Compound & Space group & Functional & Alloy formation enthalpy from the C2/c parent compounds SrGaF$_5$ and BaGaF$_5$ [meV atom⁻¹] \\
\hline
BaSrGa$_2$F$_{10}$ & C2, no. 5 & HSE06 & 2.699 \\